Crystal; Symmetry; Functional; Remark; Result
Pm-3m YB6(111)/Pm-3m YPt3(111) interface; -; r2SCAN+rVV10; -; "work of separation (WoS) 4.37 J/m^2; minimum interfacial distance 2.23 Å; work function difference (YB6 minus YPt3) -0.171 eV"
Fm-3m Al(111)/P3_121 IrGe4(10-11) interface, lattice match 2; -; r2SCAN+rVV10; -; "work of separation (WoS) 1.63 J/m^2; minimum interfacial distance 2.44 Å; work function difference (Al minus IrGe4) -0.537 eV"
I4/mcm Fe2B(101)/P4/mmm Ba2Nb5O9(001) interface; -; r2SCAN+rVV10; -; "work of separation (WoS) 1.80 J/m^2; minimum interfacial distance 1.95 Å; work function difference (Fe2B minus Ba2Nb5O9) 1.14 eV"
C2/m Y2Si2O7(110)/P6_3/mmc LaSeF(10-10) interface; -; r2SCAN+rVV10; -; "work of separation (WoS) 0.845 J/m^2; minimum interfacial distance 2.18 Å; interface dipole Δ -0.0428 eV"
Immm CsS(101) with a Pm-3m Sr3BiN(110) overlayer; -; r2SCAN+rVV10 with HSE06 band edges; -; "valence band step from CsS to Sr3BiN 2.49 eV; conduction band step from CsS to Sr3BiN 0.510 eV"
W(110) on LaScO3(001) (orthorhombic perovskite structure); -; r2SCAN+rVV10 with HSE06 band edges; -; n-SBH 1.77 eV
Fm-3m Al(111)/Fm-3m Rh(111) interface; -; r2SCAN+rVV10; -; "work of separation (WoS) 4.75 J/m^2; minimum interfacial distance 2.33 Å; work function difference (Al minus Rh) -1.14 eV"
Fm-3m Na2Se(110) on F-43m GaAs(110); -; r2SCAN+rVV10; -; "work of separation (WoS) 0.510 J/m^2; minimum interfacial distance 2.50 Å; interface dipole Δ -1.46 eV"
orthorhombic PdSr2O3; Immm; r2SCAN meta-GGA; -; theoretical energy band gap 0.57 eV
P-4m2 InGaSb2(100) [zincblende (110)]/P3_121 Se(10-10) interface; -; r2SCAN+rVV10; -; "work of separation (WoS) 0.439 J/m^2; minimum interfacial distance 2.37 Å; interface dipole Δ -0.598 eV"
I4/mmm TiAl3(112)/I4/mcm Ni2B(211) interface; -; r2SCAN+rVV10; -; "work of separation (WoS) 4.08 J/m^2; minimum interfacial distance 2.16 Å; work function difference (TiAl3 minus Ni2B) -1.03 eV"
I-42d CuInSe2(103) on I-42d AgInSe2(101); -; r2SCAN+rVV10; -; "work of separation (WoS) 0.690 J/m^2; minimum interfacial distance 2.42 Å; interface dipole Δ 0.239 eV"
Pm-3m AuZn(110) on Cmcm TiSi2(021); -; r2SCAN+rVV10; -; "work of separation (WoS) 2.02 J/m^2; minimum interfacial distance 2.36 Å; work function difference (AuZn minus TiSi2) 0.103 eV"
P42/mnm MoO2(100) on P63mc CdSe(10-10); -; r2SCAN+rVV10; this method failed a lab check: work of separation; work of separation (WoS) 0.516 J/m^2
P42/mnm MnF2(110) on Fd-3m Si(111), fit 4; -; r2SCAN+rVV10; -; minimum interfacial distance 1.74 Å
Fm-3m Pt(100)/I-42m Cu2WS4(001) interface; -; r2SCAN+rVV10; -; "minimum interfacial distance 2.30 Å; interface dipole Δ 0.892 eV"
Fm-3m PbSe(111)/C2/m Ga4GeO8(20-1) interface; -; r2SCAN+rVV10; -; "work of separation (WoS) 0.252 J/m^2; minimum interfacial distance 2.93 Å; interface dipole Δ -1.24 eV"
CdSe(000-1) contacted by Ru; -; r2SCAN meta-GGA; -; specific interface energy γi 1.48 J/m^2
P63/mmc Sr(0001) on F-43m GaP(110); -; r2SCAN+rVV10; this method failed a lab check: work of separation; work of separation (WoS) 1.52 J/m^2
I-42m Cu2CdSnS4(001) on F-43m AlP(100); -; r2SCAN+rVV10 with HSE06 band edges; -; "valence band step from AlP to Cu2CdSnS4 -0.706 eV; conduction band step from AlP to Cu2CdSnS4 -1.90 eV"
P6_3/mmc La(0001)/C2/c ZnSiO3(110) interface; -; r2SCAN+rVV10; this method failed a lab check: work of separation; work of separation (WoS) 2.43 J/m^2
Fm-3m La(110)/Pnma PtSi(101) interface; -; r2SCAN+rVV10; -; "work of separation (WoS) 3.22 J/m^2; minimum interfacial distance 2.96 Å; work function difference (La minus PtSi) -2.21 eV"
Fm-3m VH2(111)/Fm-3m Au(111) interface; -; r2SCAN+rVV10; -; "work of separation (WoS) 2.00 J/m^2; minimum interfacial distance 2.47 Å; work function difference (VH2 minus Au) -0.703 eV"
F-43m AlP(110) with a Pn-3m SiC2N4(110) overlayer; -; r2SCAN+rVV10 with HSE06 band edges; -; "valence band step from AlP to SiC2N4 -1.38 eV; conduction band step from AlP to SiC2N4 1.91 eV"
I4/mcm TlInTe2(110)/P6_3mc BeO(10-10) interface; -; r2SCAN+rVV10; -; "work of separation (WoS) 0.261 J/m^2; minimum interfacial distance 3.02 Å; interface dipole Δ -0.103 eV"
P2_1 HfZrO4(102) [ferroelectric hafnia (210)] with a Pnnm RuP2(010) overlayer; -; r2SCAN+rVV10 with HSE06 band edges; -; "valence band step from HfZrO4 to RuP2 1.73 eV; conduction band step from HfZrO4 to RuP2 -2.95 eV"
Fm-3m Mg2Ge(110) on I-42d CuAlS2(110), fit 2; -; r2SCAN+rVV10; -; "work of separation (WoS) 0.756 J/m^2; minimum interfacial distance 2.37 Å; interface dipole Δ -1.15 eV"
I4/mmm HfH2(101)/Fm-3m Au(100) interface; -; r2SCAN+rVV10; -; "work of separation (WoS) 2.85 J/m^2; minimum interfacial distance 2.40 Å; work function difference (HfH2 minus Au) -1.36 eV"
Pnma PtSi(100)/Pm-3m BaZrO3(100) interface; -; r2SCAN+rVV10; this method failed a lab check: work of separation; work of separation (WoS) 1.99 J/m^2
amorphous Si0.6Ga0.4O1.8/GaN interface; -; dielectric-dependent PBE0; a learned potential made the glass; theoretical band gap of the dielectric 7.31 eV
Pnma GdAlO3(110) on Fm-3m K2Se(111); -; r2SCAN+rVV10; -; "work of separation (WoS) 0.898 J/m^2; minimum interfacial distance 2.67 Å; interface dipole Δ 0.870 eV"
P-31m BaSb2O6(11-20) on I-4 InPS4(100); -; r2SCAN+rVV10 with HSE06 band edges; -; "valence band step from InPS4 to BaSb2O6 -1.43 eV; conduction band step from InPS4 to BaSb2O6 -0.0306 eV"